Crystal  Symmetry  System  Theory  Remark  Result  experiment
wurtzite cadmium monosulfide  -  Te_Cd, substituted fraction x = 1/24  DFT-HSE06  -  substitution energy 3.44 eV  -
CaCo4Sn6  I-42m  (001) surface, 13.9 Å film  DFT-r2SCAN  -  density of electronic states g(E) within roughly 0.2 eV on either side of the Fermi level 0.559 states/eV per atom  -
Al₂Co₂Cu  R3̄m, rhombohedral  Ga_Co, substituted fraction x = 1/14  PBEsol+DMFT  -  largest screened d-shell local moment in the paramagnetic phase 0.515 Bohr magnetons; largest instantaneous d-shell moment m_inst 1.502 Bohr magnetons  -
C₂TiW  Pmm2, orthorhombic  Ta_Ti, substituted fraction x = 1/8  DFT-r2SCAN  -  density of electronic states g(E) within roughly 0.4 eV on either side of the Fermi level 0.639 states/eV per atom  -
silicon(IV) oxide  P1, triclinic  -  GW (G0W0@r2SCAN)  -  calculated largest gap near EF 9.120 eV; calculated HOMO-LUMO energy gap ΔEHL 9.120 eV  SiO2 (amorphous, fused silica): band gap 9.0 eV (298 K)
Ag₆SnZn₆  C2/m, monoclinic  -  DFT-r2SCAN  -  unit cell dimension b 8.865 Å; c 5.154 Å  -
Al₄NiPtRu₂  P4mm, tetragonal  Pd_Ru (14-fold site), substituted fraction x = 1/8  r2SCAN+rVV10  doubtful  substitution energy -0.59 eV  -
Zn11CdS2Se10  P1  middle pair  DFT-HSE06  -  calculated largest gap near EF 2.384 eV; calculated HOMO-LUMO energy gap ΔEHL 2.384 eV  -
Al₄CuMo  P4/mmm, tetragonal  (101)-oriented surface, thickness t = 16.9 Å  DFT-r2SCAN  -  density of electronic states g(E) within roughly 0.2 eV on either side of the Fermi level 0.549 states/eV per atom  -
AsAuSn  P3m1, trigonal  Al_Sn, substituted fraction x = 1/9  BEEF-vdW  -  density of electronic states g(E) within roughly 0.4 eV on either side of the Fermi level 0.485 states/eV per atom  -
AgF₂H  R3̄m, rhombohedral  (112̄0)-oriented surface, thickness t = 7.4 Å  DFT-PBEsol  -  surface energy 0.18 J m⁻²  -
AlLa₃Pd₆Zn₂  P3̄m1, trigonal  (101̄0)-oriented surface, thickness t = 9.8 Å  DFT-r2SCAN  -  surface energy 1.09 J m⁻²  -
Ga6AsP5  R3  -  DFT-PBEsol  -  strong-absorption edge at α = 10 × 10⁴ cm⁻¹ 2.438 eV; reflectance (589 nm) 36.06 %; refractive index at a wavelength of 589 nm 4.003; imaginary refractive index (589 nm) 0.117; refractive index at a wavelength of 193 nm 1.124; imaginary refractive index (193 nm) 2.777  -
InGaAl2O6  R3m  Ge substituting for Ga, 1 in 4  PET-OMat-S+D3(BJ) (machine-learned potential)  -  substitution energy 1.59 eV  -
AsInS₃  Immm, orthorhombic  -  DFT-r2SCAN  -  formation enthalpy -0.12 eV per atom  -
CuSn2  Pnma  -  DFT-r2SCAN  -  volume per atom 21.4 Å³ per atom  -
Hf3SSe2Te3  -  sheet  mTASK  -  ionization potential 4.53 eV  -
GeIn₄La₃  I4/mcm, tetragonal  -  optB88-vdW  -  density of electronic states g(E) within roughly 0.4 eV on either side of the Fermi level 0.667 states/eV per atom  -
Bi₅S₃SbTe₆  Cm, monoclinic  sheet, 2-layer slab  DFT (LDA)  doubtful  ionization potential 5.04 eV  -
ordered Ga₀.₈₇₅Al₀.₁₂₅N  P3m1, trigonal  C_N (site 6 of 8), with 12.5% carbon  r2SCAN+rVV10  doubtful: the k-mesh, or the interpolation on it, may be too coarse  total magnetization of the cell 0.254 Bohr magnetons; maximum spin magnetic moment on a single atom 0.168 Bohr magnetons  -
Ca₄Rh₂Zn₃  C2/m, monoclinic  (001)-oriented surface, thickness t = 13.1 Å  PET-OMat-S (machine-learned potential)  -  surface energy 0.31 J m⁻²  -
Sc2HfIr9  P4/mmm  neutral Hf-on-Ir antisite (site 2 of 4), 24-atom cell, from the pure elements  DFT-HSE06  doubtful: it includes the strain energy of another functional's geometry  formation energy E_f -0.90 eV  -
Ru6Pt  C2/m  neutral H interstitial, 35-atom cell  DFT-r2SCAN  -  density of electronic states g(E) within roughly 0.4 eV on either side of the Fermi level 0.952 states/eV per atom  -
AlCuNi  Cmcm, orthorhombic  (001)-oriented surface, thickness t = 9.5 Å  HSE12s  -  WF 4.68 eV  -
Pd₅Pt₂  C2/m, monoclinic  Vac_Pd⁰ (next to 6 Pd and 6 Pt), 28-site supercell  DFT-r2SCAN  -  density of electronic states g(E) within roughly 0.4 eV on either side of the Fermi level 1.541 states/eV per atom  -
AuPtRhTi  I4̄m2, tetragonal  (100)-oriented surface, thickness t = 5.9 Å  DFT-HSE06  doubtful: it includes the strain energy of another functional's geometry  surface energy 2.18 J m⁻²  -
TaW₆  R3̄, rhombohedral  (101̄0)-oriented surface, thickness t = 3.4 Å  PET-MAD-S 1.6 (machine-learned potential)  -  surface energy 3.53 J m⁻²  -
HfMoN  P4/nmm, tetragonal  O_N, substituted fraction x = 1/8  DFT-r2SCAN  -  density of electronic states g(E) within roughly 0.4 eV on either side of the Fermi level 0.353 states/eV per atom  -
AuBi  P6₃/mmc, hexagonal  -  DFT-PBEsol  -  density of electronic states g(E) within roughly 0.2 eV on either side of the Fermi level 0.387 states/eV per atom; mean Fermi velocity ⟨vF⟩ 9.681 10⁵ m/s  -
Al₂Ta₃  P4/mbm, tetragonal  -  DFT-PBEsol  -  elastic tensor component C33 279.7 GPa; elastic tensor component C44 142.4 GPa; ν_VRH 0.240; longitudinal wave velocity of the polycrystalline aggregate 5.326 km/s; aggregate shear-wave velocity VS 3.114 km/s; elastic Debye temperature θD 403.4 K  -
InLaRh  P6̄2m, hexagonal  (101̄0)-oriented surface, thickness t = 19.6 Å  DFT-r2SCAN  -  density of electronic states g(E) within roughly 0.2 eV on either side of the Fermi level 0.684 states/eV per atom  -
stannite Cu2ZnSiTe4  I-42m  Sb substituting for Cu, 1 in 8  DFT-HSE06  -  substitution energy 3.88 eV  -